trigonal CoCuSnBi [P3m1, #156], using the AuCuSnBi cell parameters | WC | theoretical E$_{gap}$: 0.00 eV
K3RbSeTe4 [Imm2] | PBEsol+D3 | formation enthalpy: -0.61 eV per atom
tetragonal RuNiAl$_{2}$ [P4/mmm, #123], biaxially strained by +2% in the (110) plane | DFT (PBEsol) | theoretical E$_{gap}$: 0.00 eV
tetragonal NaLiAl$_{2}$Se$_{4}$ [P4/mmm, #123] | DFT-LDA (remark: doubtful: it includes the strain energy of another functional's geometry) | formation enthalpy: -0.74 eV per atom